compound  space group  functional  remark  net magnetization [μB/atom]
SrV10O15  Cmce  r²SCAN+U  the magnetic order is undecided  0.00